orthorhombic YAsTe (space group Pnma) was studied in r²SCAN+rVV10, where its bulk modulus equals 72 GPa. rhombohedral LiPbF3 (space group R3c) was studied in DFT (r2SCAN), where its heat of formation equals -2.79 eV/atom. cubic TbCu4Au (space group F-43m) was studied in DFT (r2SCAN), where its V/N equals 14.7 Å³/atom. Within DFT (r2SCAN), LaYAu2Ga2 (space group P-3m1) is found to have a Vzz at the La nucleus of -3.86 ×10²¹ V/m², a η of the EFG at La of 0.00, an absolute value of eQV_zz/h at the lanthanum nucleus of 19.2 MHz, a max. NQR freq. (La) of 4.12 MHz, a Vzz at the Y nucleus of 3.16 ×10²¹ V/m² and a η of the EFG at Y of 0.00.